{"formula": "an adatom of Sb on free-standing monolayer InSe", "xc": "HSE06", "remark": "lacks dispersion, which matters here; such sites, shapes and spins missed their lab check", "distance from the Sb atom to its nearest Se (charge 0) [Å]": 4.00}